[rVV10] BrClZr (P21/m), 2D form, 1 layer: formation energy from the elements = -1.61 eV/atom
[r²SCAN] CrTiV2 (P4/mmm): formation energy from the elements = 0.09 eV/atom
[PBEsol] Ag5Cu2FePd (Fmm2): formation energy from the elements = 0.12 eV/atom
[r²SCAN+SOC] Ir3Mo (P63/mmc): formation energy from the elements = -0.35 eV/atom
[r²SCAN+SOC] Mg2LaPt2 (I4/mmm) (remark: doubtful: it includes the strain energy of another functional's geometry): formation energy from the elements = -0.94 eV/atom
[LDA] AlGa2P3 (C2) (remark: doubtful: it includes the strain energy of another functional's geometry): formation energy from the elements = -0.46 eV/atom
[SOGGA] ordered Zr6IrTe0.5Se1.5 (P-6) (remark: doubtful: it includes the strain energy of another functional's geometry): formation energy from the elements = -0.84 eV/atom
[MS1] Se4Te2Zr3 (C2/m) (remark: doubtful: it includes the strain energy of another functional's geometry): formation energy from the elements = -1.24 eV/atom
[LDA] BaCaRh6Ge4 (P6/mmm): formation energy from the elements = -0.70 eV/atom
[rev-vdW-DF2] Al2Ga3InSSe5 (Cm): formation energy from the elements = -0.64 eV/atom
[PBEsol] GaMg8 (I4/mmm): formation energy from the elements = -0.03 eV/atom
[SevenNet-l3i5+D3(BJ) (machine-learned potential)] Sr5Au2O8 (I4/mmm): formation energy from the elements = -2.07 eV/atom
[PET-MAD-S 1.6 (machine-learned potential)] PtSiZr (P63mc): formation energy from the elements = -1.15 eV/atom
[rev-vdW-DF2] ordered HgSe0.75S0.25 (Pm): formation energy from the elements = -0.12 eV/atom
[HSE06] MgGeAsP (I212121): formation energy from the elements = -0.37 eV/atom
[r²SCAN] Rb2Pt4SeS5 (Cm): formation energy from the elements = -0.82 eV/atom